- atomic O on the Si-terminated MnP-type RhSi(011) surface, axes b < a < c, 1.3 O atoms/nm², most stable site: rev-vdW-DF2 height of O relative to the top atomic plane of the clean surface 1.22 Å, O–Si nearest-neighbour distance 1.61 Å, net Bader charge of O -1.25 e